First-principles data

HSE06 ΔSCF on r2SCAN geometries run on amorphous InGaZnO4 of low density (4.75 g/cm³), O atom (of a hydroxyl; neighbours In at 2.20 Å (which has 4 O), In at 2.25 Å (5 O), In at 2.34 Å (6 O); H at 0.972 Å; 0.97 Å from the defect) at interstitial H (charge +1; as a hydroxyl; nearest metals In at 2.5 Å, In at 2.6 Å, In at 2.7 Å, Zn at 2.9 Å and Ga at 3.2 Å) (remark: a learned potential made the glass; without the cell's charged background, about 0.2 eV higher per unit of positive charge) finished: core-electron binding energy shift ΔCEBE of O 1s from the O mean in the defect-free film = 2.26 eV